First-principles data

Ni3Ce (Pmma) / r2SCAN+rVV10 / E_f -0.28 eV/atom
lead dioxide (PbO2) (P21/c) / r2SCAN / E_f -0.96 eV/atom; vs observed: PbO2 (plattnerite, P42/mnm): formation enthalpy -277.4 kJ/mol, or -0.9584 eV/atom (298.15 K)
AgBa2TlTe3 (Cmce) / r2SCAN+rVV10 / E_f -1.26 eV/atom
Sn9Au8ReMg6Sc3 (Imm2) / r2SCAN / modulus of elasticity in shear 32 GPa / Young's modulus 85 GPa
SnPtSbS4Cl3 (P-1) / r2SCAN+rVV10 / mean atomic volume 25.3 Å3/atom
LuCu4Ag (F-43m) / LDA / net spin moment 0.00 Bohr magnetons per atom
Li8Ba3Ca3Si4N12 (P2) / r2SCAN / density 3.92 g/cm^3 / energy relative to competing phases 30 meV per atom / cohesive energy 4.42 eV/atom
ScLuC (C2/m) / r2SCAN / density 6.71 g/cm^3 / energy relative to competing phases 3 meV per atom / cohesive energy 5.85 eV/atom / DOS at the Fermi level 0.48 per eV per atom
Ni2Sr2BN3 (P4/mmm) / r2SCAN / density 4.54 g/cm^3 / energy relative to competing phases 34 meV per atom / cohesive energy 5.00 eV/atom / DOS at the Fermi level 0.20 per eV per atom
Sc3As2Se (Immm) / PBEsol / modulus of elasticity in shear 61 GPa / Young's modulus 149 GPa
Au3Os4Ti2Hf4 (I4/mmm) / r2SCAN / bulk modulus B0 195 GPa
Sc4YSbAs4 (I4/m) / PBEsol / net spin moment 0.00 Bohr magnetons per atom
GaSr10Ge5 (I422) / r2SCAN / net spin moment 0.05 Bohr magnetons per atom
In24Ra27RbOSe19 (Cm), (001) surface / r2SCAN (remark: on the Ra2Se side of (001), next to O and Ra) / r2SCAN dissociative adsorption energy of H2 (adjacent fragments) -0.34 eV
Hf2MgCaN4 (R-3m) / r2SCAN / density 8.19 g/cm^3 / energy relative to competing phases 15 meV per atom / cohesive energy 6.19 eV/atom
K3SbSe3S (R3c) / HSE06 / theoretical Eg 2.57 eV
Al3ZnMg8Ag4Te16 (Pm) / r2SCAN / modulus of elasticity in shear 11 GPa / Young's modulus 31 GPa
TaAsS2 (P-3m1) / r2SCAN (remark: the magnetic order is undecided) / net spin moment 0.16 Bohr magnetons per atom
Pt2IrZr (P4/mmm), (212) surface / r2SCAN / E_surf 2.47 J/m^2
IrOsSiP7 (P1) / r2SCAN / theoretical Eg 1.45 eV
TiLi3NaTeSe3 (Pnma) / evGW0 / theoretical Eg 3.89 eV
BeZnSiO4 (R-3) / the study of doping limits (r2SCAN, against HSE06's band edges) / E_pin(p-type) − E_VBM 1.28 eV / n-type doping limit below the CBM 0.66 eV
Ga3Co4Ge (Im-3m) / r2SCAN / bulk modulus B0 187 GPa
AgSr4O6 (P-1) / HSE06 / theoretical smallest direct gap 1.55 eV
TlSe-type In0.5Ga0.5Te / r2SCAN+rVV10 / net spin moment 0.00 Bohr magnetons per atom
BeCu2GeS4 (I-4) / HSE06 / theoretical Eg 2.20 eV
Mo17Ti2HfFeNiS39 (P1) / r2SCAN / mean atomic volume 18.5 Å3/atom
Cr2Al2Te5 (P63/mmc) / r2SCAN+rVV10 (remark: the magnetic order is undecided) / largest site-resolved magnetic moment 3.74 Bohr magnetons / magnetization 0.00 T / magnitude of the spin polarization at the Fermi level 0.00 % / min(E_non-FM) − EFM -1 meV per magnetic atom
Ta3WNS (P4mm) / r2SCAN+rVV10 / density 14.32 g/cm^3 / energy relative to competing phases 234 meV per atom / cohesive energy 7.56 eV/atom / DOS at the Fermi level 0.33 per eV per atom
KHfO5As (Pna21), (100) surface / r2SCAN / E_surf 1.01 J/m^2
Ba9Sn4O17 (I-4), (110) surface / r2SCAN / E_surf 0.66 J/m^2
Nb8Zr3C7 (P-3m1), (10-16) surface / r2SCAN / work function 4.07 eV